Calculated properties

free-standing (011) slab of polar orthorhombic (Pca21) Hf0.5Zr0.5O2 with 8 cation layers, P ∥ c, alternating Hf/Zr planes, ε_biaxial = +1.5%, clean | r²SCAN+rVV10 (remark: not checked against measurements; it may have no barrier to the lower form; only metastable) | effective coordination number (ECoN) of cation layer 7 from the positive polar face: 6.1 | effective coordination number (ECoN) of cation layer 8 from the positive polar face: 5.2